Relaxed structures from a DFT study of these cases:
- the reaction Sn(Me2amd)2* + F* + H(Me2amd)(g) → Sn(Me2amd)3* + HF(g) (Me2amd = N,N'-dimethylacetamidinate) at a top Sn atom (originally bonded to 6 F) on SnF4(001)
- the reaction Sn(Me2amd)3* + F* → Sn vacancy + SnF(Me2amd)3(g) (Me2amd = N,N'-dimethylacetamidinate) at a top Sn atom (originally bonded to 6 F) on SnF4(001)
- the reaction Sn* + 4 F* → Sn vacancy + SnF4(g) at a top Sn atom (originally bonded to 6 F) on SnF4(001)
- the reaction Sn* + 4 F* + 3 H(Me2amd)(g) → Sn vacancy + SnF(Me2amd)3(g) + 3 HF(g) (Me2amd = N,N'-dimethylacetamidinate) at a top Sn atom (originally bonded to 6 F) on SnF4(001)
- the etch reaction SnF4(s) + 3 H(Me2amd)(g) → SnF(Me2amd)3(g) + 3 HF(g) (Me2amd = N,N'-dimethylacetamidinate) of bulk SnF4 (I4/mmm)
- a top Sn atom (originally bonded to 6 F) carrying 2 Me2amd (the surface has 2 F fewer; Me2amd = N,N'-dimethylacetamidinate) on SnF4(001)
- a top Sn atom (originally bonded to 6 F) carrying 3 Me2amd (the surface has 3 F fewer; Me2amd = N,N'-dimethylacetamidinate) on SnF4(001)

They can include metastable forms and reference structures, such as a clean host or a free molecule. Learned potentials proposed many of the starting structures, and made any amorphous part.

A slab (C12F117H27N6Sn30), relaxed in r2SCAN+rVV10 with the first 40 atoms held:
192
Lattice="12.8433 0 0 0.0001 12.8432 0 0 0 30" pbc="T T F"
F 6.421 -0.001 6
F 2.568 1.284 6
F 11.558 2.568 6
F 7.705 3.852 6
F 3.853 5.136 6
F 0 6.421 6
F 8.99 7.705 6
F 5.137 8.99 6
F 1.284 10.274 6
F 10.274 11.558 6
Sn 6.421 -0.001 7.871
F 4.495 0.642 7.851
F 10.916 0.641 7.852
Sn 2.568 1.284 7.872
F 0.641 1.926 7.852
F 7.064 1.926 7.851
Sn 11.558 2.568 7.872
F 3.21 3.21 7.852
F 9.632 3.211 7.852
Sn 7.705 3.852 7.872
F 5.779 4.495 7.852
F 12.201 4.494 7.852
Sn 3.852 5.137 7.872
F 1.926 5.779 7.852
F 8.348 5.779 7.852
Sn -0.001 6.421 7.871
F 4.495 7.063 7.851
F 10.916 7.063 7.852
Sn 8.99 7.705 7.872
F 0.642 8.347 7.852
F 7.063 8.348 7.852
Sn 5.137 8.989 7.872
F 3.21 9.632 7.852
F 9.633 9.632 7.852
Sn 1.284 10.274 7.872
F 5.779 10.916 7.852
F 12.201 10.916 7.852
Sn 10.274 11.558 7.872
F 1.927 12.2 7.852
F 8.348 12.2 7.852
F 6.42 0.005 9.759
F 2.576 1.278 9.76
F 8.982 1.283 9.823
F 11.563 2.563 9.761
F 1.294 3.851 9.809
F 7.701 3.85 9.762
F 3.852 5.136 9.762
F 10.267 5.129 9.8
F 0.001 6.422 9.761
F 6.41 6.429 9.813
F 2.58 7.703 9.792
F 8.981 7.707 9.761
F 5.135 8.995 9.761
F 11.559 8.998 9.772
F 1.293 10.274 9.762
F 7.691 10.289 9.831
F 10.27 11.56 9.763
F 0.007 12.833 9.794
F 5.14 2.557 9.858
F 3.871 11.568 9.867
F 10.928 0.649 11.682
Sn 8.996 1.285 11.712
F 0.677 1.913 11.693
Sn 5.14 2.578 11.748
F 3.194 3.161 11.721
F 9.627 3.216 11.697
Sn 1.283 3.849 11.7
F 5.772 4.509 11.701
F 12.2 4.49 11.673
Sn 10.272 5.137 11.691
F 1.929 5.774 11.695
F 8.351 5.797 11.692
Sn 6.423 6.428 11.702
F 4.488 7.073 11.735
F 10.903 7.064 11.663
Sn 2.563 7.707 11.68
F 0.633 8.335 11.66
F 7.019 8.367 11.705
Sn 11.554 8.988 11.661
F 3.238 9.622 11.707
F 9.626 9.605 11.662
Sn 7.711 10.276 11.721
F 12.223 10.906 11.685
F 1.945 12.238 11.715
F 8.284 12.226 11.734
Sn 0.004 12.84 11.683
F 4.54 0.633 11.795
F 7.057 1.894 11.76
F 5.799 10.969 11.776
Sn 3.856 11.558 11.758
F 11.56 8.934 13.549
F 1.34 10.262 13.548
F 10.248 11.521 13.49
F 0.046 0.026 13.57
F 9.021 1.296 13.597
F 5.163 2.603 13.634
F 11.624 2.586 13.581
F 1.273 3.835 13.591
F 7.703 3.926 13.636
F 3.807 5.017 13.611
F 10.293 5.146 13.581
F 12.774 6.367 13.605
F 6.402 6.457 13.589
F 2.505 7.697 13.569
F 8.931 7.716 13.64
F 7.728 10.253 13.606
F 3.838 11.573 13.647
F 5.105 9.187 13.778
F 2.763 1.266 13.924
F 12.113 10.92 15.25
F 4.426 7.095 15.318
F 10.952 0.606 15.441
Sn 1.142 10.269 15.424
Sn 10.139 11.553 15.393
Sn 11.569 2.509 15.466
F 9.671 3.215 15.511
Sn 7.679 3.791 15.532
Sn 3.828 5.182 15.488
F 1.863 5.744 15.494
F 8.283 5.79 15.525
Sn 12.77 6.391 15.489
Sn 8.893 7.698 15.529
F 0.546 8.323 15.488
F 0.691 1.932 15.632
F 12.203 4.441 15.629
F 10.835 7 15.6
F 9.684 9.553 15.573
F 8.333 12.091 15.584
F 1.869 12.161 15.63
F 6.938 2.044 15.708
F 5.76 4.623 15.653
F 6.987 8.438 15.671
Sn 5.023 9.056 15.661
F 3.012 9.551 15.715
Sn 2.674 1.209 15.803
F 3.223 3.213 15.8
F 4.499 0.529 16.262
F 5.351 10.888 16.263
H 8.287 1.067 17.144
H 5.184 2.9 17.262
F 0.856 10.282 17.3
F 10.563 11.514 17.26
F 11.478 2.429 17.362
F 7.887 4.029 17.413
F 3.722 5.386 17.367
F 0.006 6.417 17.373
F 8.897 7.723 17.423
F 4.834 8.465 17.457
N 2.236 1.188 17.823
H 1.926 3.259 17.805
C 8.275 0.67 18.155
Sn 5.204 12.448 18.228
N 7.304 12.446 18.231
H 0.504 2.353 18.319
C 5.095 2.978 18.341
N 3.129 11.942 18.345
H 9.272 0.303 18.393
C 1.59 2.393 18.371
C 2.221 0.044 18.535
H 4.178 3.519 18.578
H 3.579 9.917 18.551
H 5.951 3.564 18.686
H 8.016 1.484 18.84
N 5.099 1.645 18.881
H 8.899 9.767 18.898
C 7.417 11.277 18.853
N 6.262 10.642 18.984
H 1.983 10.342 19.138
C 3.012 10.678 19.081
H 6.74 8.589 19.155
H 9.527 11.377 19.248
H 0.501 11.86 19.167
H 1.914 2.538 19.403
C 8.683 10.715 19.398
C 1.134 12.67 19.541
H 0.511 0.704 19.671
H 5.156 9.048 19.744
C 6.188 9.374 19.679
H 3.421 10.789 20.092
C 5.121 1.382 20.18
N 5.055 0.087 20.434
H 8.555 10.499 20.461
H 1.546 12.357 20.501
H 6.587 9.458 20.698
H 4.467 3.224 21.024
H 6.197 2.968 21.101
C 5.232 2.465 21.2
H 5.358 11.276 21.63
C 5.311 12.36 21.732
H 5.134 2.08 22.212
H 6.264 12.689 22.164
H 4.517 12.586 22.453

A slab (C12F117H27N6Sn30), relaxed in r2SCAN+rVV10 with the first 40 atoms held:
192
Lattice="12.8433 0 0 0.0001 12.8432 0 0 0 30" pbc="T T F"
F 6.421 -0.001 6
F 2.568 1.284 6
F 11.558 2.568 6
F 7.705 3.852 6
F 3.853 5.136 6
F 0 6.421 6
F 8.99 7.705 6
F 5.137 8.99 6
F 1.284 10.274 6
F 10.274 11.558 6
Sn 6.421 -0.001 7.871
F 4.495 0.642 7.851
F 10.916 0.641 7.852
Sn 2.568 1.284 7.872
F 0.641 1.926 7.852
F 7.064 1.926 7.851
Sn 11.558 2.568 7.872
F 3.21 3.21 7.852
F 9.632 3.211 7.852
Sn 7.705 3.852 7.872
F 5.779 4.495 7.852
F 12.201 4.494 7.852
Sn 3.852 5.137 7.872
F 1.926 5.779 7.852
F 8.348 5.779 7.852
Sn -0.001 6.421 7.871
F 4.495 7.063 7.851
F 10.916 7.063 7.852
Sn 8.99 7.705 7.872
F 0.642 8.347 7.852
F 7.063 8.348 7.852
Sn 5.137 8.989 7.872
F 3.21 9.632 7.852
F 9.633 9.632 7.852
Sn 1.284 10.274 7.872
F 5.779 10.916 7.852
F 12.201 10.916 7.852
Sn 10.274 11.558 7.872
F 1.927 12.2 7.852
F 8.348 12.2 7.852
F 6.419 0.005 9.759
F 2.575 1.278 9.76
F 8.982 1.282 9.822
F 11.562 2.563 9.761
F 7.7 3.85 9.762
F 1.294 3.85 9.811
F 3.851 5.136 9.762
F 10.266 5.129 9.802
F 0.001 6.422 9.761
F 6.409 6.427 9.813
F 2.579 7.703 9.792
F 8.981 7.707 9.76
F 5.134 8.994 9.761
F 11.559 8.997 9.772
F 1.293 10.274 9.762
F 7.69 10.29 9.828
F 10.269 11.56 9.763
F 0.007 12.834 9.794
F 5.139 2.557 9.861
F 3.871 11.568 9.867
F 10.928 0.651 11.683
Sn 8.995 1.285 11.712
F 0.676 1.913 11.695
F 3.194 3.161 11.724
F 9.625 3.216 11.699
Sn 1.282 3.849 11.701
F 5.771 4.508 11.704
F 12.2 4.491 11.673
Sn 10.271 5.137 11.692
F 1.929 5.774 11.696
F 8.349 5.795 11.694
Sn 6.421 6.427 11.703
F 4.487 7.072 11.736
F 10.903 7.064 11.665
Sn 2.562 7.707 11.681
F 0.632 8.335 11.661
F 7.019 8.366 11.701
Sn 11.553 8.988 11.661
F 3.235 9.622 11.708
F 9.625 9.604 11.659
Sn 7.71 10.275 11.717
F 12.224 10.906 11.683
F 1.944 12.238 11.715
F 8.283 12.225 11.734
Sn 0.003 12.84 11.683
F 4.539 0.633 11.796
F 7.057 1.894 11.759
Sn 5.14 2.577 11.751
F 5.798 10.969 11.775
Sn 3.855 11.558 11.758
F 11.559 8.937 13.549
F 10.252 11.518 13.484
F 0.045 0.025 13.571
F 9.017 1.294 13.597
F 5.165 2.599 13.636
F 11.622 2.592 13.582
F 1.272 3.836 13.592
F 7.698 3.92 13.647
F 3.808 5.017 13.614
F 10.291 5.145 13.582
F 12.771 6.367 13.607
F 6.401 6.458 13.59
F 2.503 7.697 13.569
F 8.932 7.715 13.64
F 7.729 10.247 13.602
F 1.334 10.265 13.552
F 3.836 11.573 13.647
F 5.1 9.187 13.774
F 2.764 1.269 13.927
F 4.426 7.099 15.319
F 12.108 10.926 15.265
F 10.941 0.61 15.428
Sn 1.139 10.271 15.429
Sn 10.13 11.554 15.386
Sn 11.566 2.51 15.466
F 9.668 3.217 15.517
Sn 7.676 3.792 15.544
Sn 3.826 5.187 15.492
F 1.86 5.748 15.493
F 8.279 5.792 15.525
Sn 12.767 6.393 15.492
Sn 8.89 7.7 15.528
F 0.539 8.326 15.491
F 0.688 1.933 15.631
F 12.202 4.441 15.634
F 10.831 6.998 15.603
F 9.689 9.553 15.573
F 8.316 12.074 15.559
F 1.871 12.163 15.632
F 6.937 2.047 15.738
F 5.756 4.624 15.66
F 6.987 8.443 15.665
Sn 5.022 9.062 15.658
F 3.008 9.549 15.716
Sn 2.671 1.214 15.806
F 3.22 3.218 15.806
F 4.501 0.545 16.268
F 5.346 10.895 16.254
H 8.462 0.953 17.088
H 5.191 2.904 17.276
F 0.857 10.285 17.305
F 10.53 11.54 17.257
F 11.476 2.422 17.362
F 7.887 4.045 17.422
F 3.716 5.396 17.369
F 0.005 6.418 17.376
F 8.893 7.729 17.422
F 4.842 8.471 17.456
N 2.23 1.19 17.824
H 1.922 3.261 17.811
C 8.28 0.719 18.133
Sn 5.206 12.471 18.229
N 7.309 12.498 18.235
H 0.5 2.356 18.325
N 3.134 11.948 18.341
C 1.586 2.394 18.376
C 5.092 2.993 18.353
C 2.223 0.046 18.536
H 3.59 9.924 18.538
H 9.222 0.432 18.598
H 7.903 1.622 18.62
H 4.177 3.545 18.573
H 5.951 3.572 18.701
C 7.433 11.323 18.843
N 5.075 1.662 18.901
H 8.938 9.835 18.873
N 6.283 10.675 18.964
H 6.777 8.627 19.144
H 1.997 10.345 19.139
C 3.025 10.683 19.075
H 0.52 11.845 19.189
H 9.536 11.444 19.268
H 1.913 2.537 19.407
C 8.699 10.767 19.392
C 1.143 12.67 19.549
H 0.507 0.697 19.669
H 5.184 9.075 19.721
C 6.214 9.408 19.663
H 3.441 10.791 20.083
C 5.083 1.386 20.197
N 5.035 0.089 20.438
H 8.56 10.525 20.448
H 1.565 12.377 20.511
H 6.605 9.497 20.685
H 4.831 3.4 20.89
C 5.176 2.435 21.255
H 6.22 2.548 21.561
H 5.389 11.294 21.645
C 5.248 12.37 21.746
H 4.603 2.149 22.136
H 6.137 12.774 22.246
H 4.39 12.526 22.414

A slab (C12F117H27N6Sn30), relaxed in r2SCAN+rVV10 with the first 40 atoms held:
192
Lattice="12.8433 0 0 0.0001 12.8432 0 0 0 30" pbc="T T F"
F 6.421 -0.001 6
F 2.568 1.284 6
F 11.558 2.568 6
F 7.705 3.852 6
F 3.853 5.136 6
F 0 6.421 6
F 8.99 7.705 6
F 5.137 8.99 6
F 1.284 10.274 6
F 10.274 11.558 6
Sn 6.421 -0.001 7.871
F 4.495 0.642 7.851
F 10.916 0.641 7.852
Sn 2.568 1.284 7.872
F 0.641 1.926 7.852
F 7.064 1.926 7.851
Sn 11.558 2.568 7.872
F 3.21 3.21 7.852
F 9.632 3.211 7.852
Sn 7.705 3.852 7.872
F 5.779 4.495 7.852
F 12.201 4.494 7.852
Sn 3.852 5.137 7.872
F 1.926 5.779 7.852
F 8.348 5.779 7.852
Sn -0.001 6.421 7.871
F 4.495 7.063 7.851
F 10.916 7.063 7.852
Sn 8.99 7.705 7.872
F 0.642 8.347 7.852
F 7.063 8.348 7.852
Sn 5.137 8.989 7.872
F 3.21 9.632 7.852
F 9.633 9.632 7.852
Sn 1.284 10.274 7.872
F 5.779 10.916 7.852
F 12.201 10.916 7.852
Sn 10.274 11.558 7.872
F 1.927 12.2 7.852
F 8.348 12.2 7.852
F 12.836 0.002 9.831
F 2.572 1.278 9.762
F 5.142 2.552 9.827
F 11.553 2.561 9.761
F 1.286 3.837 9.803
F 7.708 3.846 9.763
F 3.855 5.135 9.761
F 10.276 5.143 9.778
F 0 6.421 9.761
F 6.424 6.42 9.788
F 2.575 7.711 9.789
F 8.993 7.715 9.762
F 5.14 8.996 9.762
F 11.552 8.994 9.796
F 1.283 10.275 9.762
F 3.863 11.562 9.839
F 10.267 11.56 9.76
F 6.418 12.842 9.76
F 8.974 1.265 9.851
F 7.701 10.301 9.856
Sn 12.838 0.001 11.722
F 10.897 0.596 11.733
Sn 8.989 1.289 11.741
F 0.615 1.93 11.712
Sn 5.134 2.572 11.716
F 3.199 3.189 11.69
F 9.665 3.203 11.675
Sn 1.285 3.848 11.694
F 5.781 4.497 11.676
F 12.202 4.48 11.669
Sn 10.28 5.134 11.667
F 1.934 5.774 11.663
F 8.365 5.798 11.676
Sn 6.427 6.42 11.677
F 4.498 7.064 11.692
F 10.923 7.065 11.687
Sn 2.571 7.701 11.678
F 7.061 8.347 11.676
F 0.642 8.351 11.676
Sn 11.558 8.992 11.685
F 3.228 9.622 11.704
F 9.649 9.682 11.719
Sn 7.702 10.271 11.746
F 12.167 10.925 11.709
Sn 3.846 11.559 11.728
F 1.92 12.207 11.701
F 4.526 0.631 11.764
F 7.039 1.863 11.754
F 5.792 10.974 11.771
F 8.316 12.211 11.806
F 7.771 3.849 13.521
F 2.488 1.287 13.638
F 9.009 1.319 13.627
F 5.122 2.603 13.6
F 1.261 3.872 13.584
F 3.811 5.114 13.587
F 10.341 5.13 13.555
F 0.058 6.381 13.576
F 6.442 6.417 13.563
F 2.542 7.705 13.567
F 8.998 7.78 13.57
F 11.565 9.001 13.577
F 7.699 10.242 13.632
F 1.259 10.294 13.56
F 3.82 11.555 13.615
F 12.802 12.796 13.612
F 11.558 2.477 13.677
F 5.216 8.988 13.657
F 10.09 11.616 13.979
F 8.441 5.694 15.337
Sn 7.727 3.73 15.42
F 4.484 7.066 15.415
F 10.972 7.071 15.418
Sn 9.01 7.599 15.448
Sn 1.311 10.257 15.442
Sn 2.664 1.264 15.532
F 5.824 4.52 15.478
Sn 3.909 5.14 15.475
Sn 0.041 6.392 15.461
F 0.657 8.333 15.481
F 3.247 9.642 15.473
F 4.467 0.663 15.641
F 0.669 1.891 15.556
F 7.154 1.933 15.618
Sn 11.61 2.521 15.562
F 9.721 3.206 15.608
F 3.173 3.256 15.589
F 12.248 4.468 15.576
F 1.961 5.787 15.611
Sn 5.213 8.998 15.557
F 12.184 10.838 15.639
F 1.842 12.189 15.632
F 7.083 8.107 15.703
F 9.56 9.563 15.723
F 10.977 0.578 15.852
F 6.082 10.674 15.901
Sn 10.19 11.525 15.854
F 8.362 12.257 16.333
H 4.285 11.66 16.866
H 5.28 2.098 17.234
F 7.809 4.139 17.284
F 12.787 6.494 17.345
F 9.197 7.449 17.336
F 1.427 10.095 17.332
F 2.411 1.347 17.424
F 3.973 5.16 17.364
F 4.977 8.645 17.42
F 11.642 2.593 17.457
H 12.341 12.318 17.77
N 10.527 11.272 17.875
C 4.126 11.512 17.927
H 3.722 10.513 18.096
C 5.635 2.257 18.25
H 12.536 10.627 18.235
C 11.902 11.5 18.34
H 3.403 12.262 18.259
Sn 7.428 12.324 18.307
N 6.866 1.527 18.421
H 5.781 3.326 18.4
N 8.46 10.433 18.493
C 9.771 10.373 18.558
N 5.395 11.682 18.605
H 7.964 8.397 18.713
H 6.605 9.507 18.724
H 11.22 8.826 18.79
H 4.862 1.899 18.938
N 8.856 0.892 19.113
C 7.951 1.875 19.086
C 7.627 9.367 19.066
H 10.938 1.21 19.204
C 10.477 9.351 19.393
H 11.884 11.811 19.384
H 9.061 3.642 19.479
H 7.316 3.84 19.641
C 10.092 0.96 19.85
C 8.142 3.16 19.813
H 9.791 8.626 19.813
C 5.478 11.723 19.93
H 7.644 9.398 20.158
H 11.011 9.848 20.206
H 10.288 12.839 20.324
N 6.699 11.989 20.358
H 3.782 10.577 20.497
H 10.045 1.708 20.646
H 3.571 12.311 20.655
C 4.287 11.497 20.796
H 8.229 2.955 20.883
C 7.078 12.134 21.737
H 4.559 11.439 21.847
H 8.106 12.498 21.776
H 6.455 0.015 22.273
H 7.043 11.184 22.286

A slab (C12F117H27N6Sn30), relaxed in r2SCAN+rVV10 with the first 40 atoms held:
192
Lattice="12.8433 0 0 0.0001 12.8432 0 0 0 30" pbc="T T F"
F 6.421 -0.001 6
F 2.568 1.284 6
F 11.558 2.568 6
F 7.705 3.852 6
F 3.853 5.136 6
F 0 6.421 6
F 8.99 7.705 6
F 5.137 8.99 6
F 1.284 10.274 6
F 10.274 11.558 6
Sn 6.421 -0.001 7.871
F 4.495 0.642 7.851
F 10.916 0.641 7.852
Sn 2.568 1.284 7.872
F 0.641 1.926 7.852
F 7.064 1.926 7.851
Sn 11.558 2.568 7.872
F 3.21 3.21 7.852
F 9.632 3.211 7.852
Sn 7.705 3.852 7.872
F 5.779 4.495 7.852
F 12.201 4.494 7.852
Sn 3.852 5.137 7.872
F 1.926 5.779 7.852
F 8.348 5.779 7.852
Sn -0.001 6.421 7.871
F 4.495 7.063 7.851
F 10.916 7.063 7.852
Sn 8.99 7.705 7.872
F 0.642 8.347 7.852
F 7.063 8.348 7.852
Sn 5.137 8.989 7.872
F 3.21 9.632 7.852
F 9.633 9.632 7.852
Sn 1.284 10.274 7.872
F 5.779 10.916 7.852
F 12.201 10.916 7.852
Sn 10.274 11.558 7.872
F 1.927 12.2 7.852
F 8.348 12.2 7.852
F 0 0.004 9.789
F 2.575 1.286 9.763
F 11.548 2.571 9.762
F 7.703 3.845 9.76
F 1.277 3.852 9.778
F 3.859 5.131 9.76
F 10.269 5.131 9.799
F 6.419 6.414 9.828
F 12.842 6.421 9.761
F 2.582 7.708 9.802
F 8.988 7.705 9.762
F 5.142 8.994 9.762
F 11.553 8.994 9.791
F 1.286 10.277 9.761
F 7.7 10.285 9.841
F 3.87 11.563 9.828
F 10.268 11.561 9.762
F 6.422 12.84 9.76
F 8.962 1.278 9.858
F 5.156 2.551 9.85
Sn 0 0.003 11.679
F 10.917 0.64 11.679
Sn 8.993 1.28 11.749
F 0.618 1.944 11.68
Sn 5.131 2.567 11.74
F 3.215 3.24 11.673
F 9.58 3.227 11.718
Sn 1.286 3.857 11.667
F 5.825 4.475 11.731
F 12.198 4.5 11.687
Sn 10.271 5.136 11.688
F 8.339 5.747 11.71
F 1.937 5.78 11.666
Sn 6.419 6.416 11.719
F 4.49 7.037 11.706
F 10.913 7.063 11.68
Sn 2.572 7.706 11.693
F 7.058 8.34 11.699
F 0.646 8.355 11.666
Sn 11.563 8.992 11.681
F 3.228 9.62 11.691
F 9.641 9.648 11.703
Sn 7.705 10.266 11.731
F 12.2 10.919 11.69
Sn 3.848 11.555 11.717
F 1.923 12.203 11.675
F 4.559 0.616 11.755
F 7.052 1.893 11.806
F 5.79 10.947 11.769
F 8.291 12.212 11.775
F 2.572 1.344 13.52
F 0.002 0.017 13.565
F 9.027 1.273 13.634
F 5.103 2.593 13.626
F 11.467 2.589 13.579
F 1.287 3.919 13.556
F 10.262 5.145 13.58
F 6.465 6.376 13.609
F 0.042 6.476 13.58
F 2.548 7.683 13.583
F 8.968 7.685 13.567
F 5.137 8.9 13.629
F 11.558 8.965 13.57
F 1.294 10.239 13.591
F 7.714 10.237 13.618
F 3.813 11.542 13.601
F 3.923 5.142 13.657
F 10.286 11.622 13.662
F 7.676 3.653 13.975
F 0.718 2.01 15.324
Sn 2.684 1.306 15.419
F 12.194 4.55 15.428
Sn 9.008 7.729 15.449
F 12.193 10.908 15.446
Sn 11.66 2.591 15.455
Sn 3.893 5.185 15.543
Sn 0.026 6.464 15.465
F 4.534 7.084 15.547
F 10.931 7.075 15.475
Sn 5.154 9.079 15.522
F 9.624 9.665 15.499
Sn 1.277 10.331 15.48
F 1.9 12.245 15.486
F 4.484 0.742 15.624
F 3.193 3.304 15.594
F 1.953 5.832 15.582
F 8.411 5.766 15.636
F 7.079 8.269 15.643
F 0.629 8.385 15.609
F 3.161 9.589 15.578
F 5.754 10.882 15.618
Sn 10.255 11.638 15.562
F 11.137 0.67 15.696
F 9.7 3.155 15.771
F 5.827 4.531 15.79
Sn 7.729 3.768 15.85
F 8.566 12.491 15.864
F 7.008 1.939 16.347
H 7.575 10.746 16.873
H 4.387 11.678 17.218
F 2.276 1.397 17.283
F 11.849 2.759 17.341
F 12.777 6.374 17.349
F 9.188 7.82 17.341
F 3.86 5.212 17.441
F 5.069 8.832 17.416
F 1.272 10.387 17.369
F 10.589 11.447 17.434
H 6.617 5.807 17.8
N 7.905 4.158 17.869
C 7.738 10.58 17.931
H 8.298 6.251 18.124
H 8.727 10.144 18.078
C 4.178 12.034 18.225
Sn 6.93 1.028 18.332
C 7.53 5.51 18.315
H 6.972 9.881 18.277
H 3.102 12.178 18.322
N 4.894 0.426 18.426
N 8.781 2.123 18.529
C 8.786 3.438 18.601
N 7.627 11.854 18.614
H 9.793 0.322 18.828
H 10.83 1.741 18.831
H 4.503 11.264 18.932
C 4.523 1.495 19.103
N 5.487 2.42 19.146
H 10.775 3.936 19.054
C 9.865 1.358 19.154
H 5.041 4.471 19.354
H 7.304 5.488 19.379
H 2.747 2.578 19.527
C 9.783 4.135 19.472
H 9.635 5.209 19.491
H 2.559 0.825 19.625
C 3.233 1.65 19.829
C 5.398 3.62 19.939
C 7.603 11.931 19.94
H 9.801 1.396 20.245
H 6.386 3.862 20.337
N 7.29 0.295 20.376
H 8.783 10.234 20.436
H 9.771 3.735 20.487
H 7.065 10.038 20.732
H 4.732 3.489 20.796
C 7.892 10.749 20.799
H 3.433 1.699 20.903
C 7.25 0.695 21.755
H 6.79 1.682 21.817
H 8.031 11.033 21.839
H 8.249 0.767 22.205
H 6.65 0.017 22.372

A slab (C12F117H27N6Sn30), relaxed in r2SCAN+rVV10 with the first 40 atoms held:
192
Lattice="12.8433 0 0 0.0001 12.8432 0 0 0 30" pbc="T T F"
F 6.421 -0.001 6
F 2.568 1.284 6
F 11.558 2.568 6
F 7.705 3.852 6
F 3.853 5.136 6
F 0 6.421 6
F 8.99 7.705 6
F 5.137 8.99 6
F 1.284 10.274 6
F 10.274 11.558 6
Sn 6.421 -0.001 7.871
F 4.495 0.642 7.851
F 10.916 0.641 7.852
Sn 2.568 1.284 7.872
F 0.641 1.926 7.852
F 7.064 1.926 7.851
Sn 11.558 2.568 7.872
F 3.21 3.21 7.852
F 9.632 3.211 7.852
Sn 7.705 3.852 7.872
F 5.779 4.495 7.852
F 12.201 4.494 7.852
Sn 3.852 5.137 7.872
F 1.926 5.779 7.852
F 8.348 5.779 7.852
Sn -0.001 6.421 7.871
F 4.495 7.063 7.851
F 10.916 7.063 7.852
Sn 8.99 7.705 7.872
F 0.642 8.347 7.852
F 7.063 8.348 7.852
Sn 5.137 8.989 7.872
F 3.21 9.632 7.852
F 9.633 9.632 7.852
Sn 1.284 10.274 7.872
F 5.779 10.916 7.852
F 12.201 10.916 7.852
Sn 10.274 11.558 7.872
F 1.927 12.2 7.852
F 8.348 12.2 7.852
F 12.836 0.001 9.82
F 2.573 1.285 9.762
F 8.986 1.281 9.845
F 5.138 2.574 9.844
F 11.553 2.565 9.762
F 1.292 3.846 9.826
F 7.698 3.851 9.762
F 3.853 5.139 9.76
F 10.27 5.139 9.801
F 0.003 6.42 9.761
F 6.422 6.415 9.795
F 2.573 7.699 9.773
F 8.988 7.713 9.762
F 5.143 8.988 9.761
F 11.553 8.995 9.801
F 1.288 10.271 9.763
F 7.708 10.288 9.83
F 3.86 11.558 9.797
F 10.269 11.561 9.761
F 6.42 12.84 9.76
Sn 0.001 0 11.711
F 4.521 0.627 11.717
F 10.907 0.611 11.731
Sn 8.993 1.292 11.736
F 0.635 1.923 11.715
Sn 5.133 2.57 11.734
F 3.208 3.225 11.745
F 9.61 3.224 11.708
Sn 1.28 3.851 11.717
F 5.745 4.508 11.727
F 12.197 4.495 11.678
Sn 10.276 5.14 11.691
F 1.958 5.771 11.711
F 8.353 5.791 11.692
Sn 6.425 6.419 11.684
F 4.493 7.047 11.699
F 10.912 7.07 11.695
Sn 2.572 7.703 11.661
F 0.641 8.329 11.668
F 7.046 8.357 11.693
Sn 11.562 8.99 11.691
F 3.267 9.613 11.673
F 9.646 9.667 11.716
Sn 7.711 10.273 11.72
F 5.785 10.937 11.746
F 12.185 10.92 11.706
Sn 3.847 11.56 11.687
F 1.931 12.217 11.684
F 7.047 1.877 11.75
F 8.318 12.213 11.763
F 2.568 7.751 13.547
F 1.363 10.271 13.519
F 8.999 1.277 13.62
F 5.109 2.506 13.611
F 11.513 2.593 13.625
F 1.256 3.856 13.6
F 10.279 5.165 13.577
F 6.456 6.444 13.568
F 8.988 7.841 13.643
F 11.593 8.982 13.578
F 7.668 10.307 13.605
F 3.871 11.566 13.573
F 12.83 12.8 13.598
F 7.603 3.854 13.664
F 0.036 6.329 13.652
F 2.506 1.27 13.764
F 5.181 8.779 13.823
F 3.879 5.296 13.944
F 10.182 11.495 13.902
H 6.21 12.312 15.284
F 8.298 5.759 15.402
F 0.723 8.275 15.4
Sn 1.437 10.173 15.402
F 0.575 2.002 15.526
Sn 11.497 2.581 15.516
Sn 0.008 6.38 15.542
F 10.928 7.086 15.483
Sn 8.97 7.638 15.521
F 3.395 9.71 15.484
H 6.436 10.599 15.541
F 12.33 10.773 15.532
F 11.065 0.596 15.589
F 9.623 3.273 15.57
Sn 7.599 3.739 15.563
F 1.884 12.127 15.638
Sn 2.517 1.3 15.667
F 12.048 4.523 15.691
Sn 5.018 8.351 15.654
F 7.131 8.473 15.698
H 4.814 11.363 15.72
F 7.292 1.867 15.799
F 3.065 3.256 15.78
F 5.585 4.021 15.751
Sn 3.852 5.15 15.832
F 1.744 5.415 15.788
F 9.678 9.589 15.838
Sn 10.418 11.512 15.774
C 5.876 11.473 15.895
F 4.322 0.802 16.004
F 5.583 6.451 15.983
F 3.361 7.231 15.956
F 8.659 12.325 16.274
F 1.453 9.938 17.293
H 3.588 11.231 17.344
N 6.173 11.723 17.277
F 11.458 2.489 17.416
F 7.8 4.218 17.4
F 12.728 6.633 17.412
F 9.074 7.496 17.411
F 2.049 1.224 17.522
H 5.4 2.027 17.535
F 5.148 8.929 17.452
H 12.405 0.154 17.64
F 3.837 5.068 17.718
N 10.89 11.558 17.789
H 0.19 11.354 17.876
C 12.239 12.044 18.137
C 3.935 11.455 18.343
Sn 7.831 12.452 18.287
C 5.404 11.641 18.357
C 5.831 2.276 18.503
N 7.107 1.614 18.616
H 5.928 3.36 18.566
C 10.292 10.637 18.596
N 8.985 10.654 18.688
H 3.444 12.376 18.667
H 10.966 8.656 18.81
H 7.302 9.43 18.844
H 3.638 10.637 18.999
H 12.281 12.237 19.207
H 5.138 1.935 19.282
H 8.803 8.644 19.32
C 11.114 9.617 19.315
H 12.174 9.847 19.264
N 9.025 0.936 19.448
C 8.124 1.935 19.375
C 8.253 9.578 19.356
H 11.065 1.485 19.495
N 6.122 11.809 19.471
H 9.208 3.712 19.724
H 7.463 3.886 19.927
C 10.293 1.036 20.125
C 8.305 3.223 20.095
H 10.616 0.038 20.421
H 10.801 9.495 20.352
H 8.041 9.851 20.393
H 4.498 11.807 20.809
C 5.557 12.066 20.77
H 5.655 0.28 21.046
H 10.2 1.626 21.041
H 8.431 3.045 21.165
H 6.075 11.476 21.53
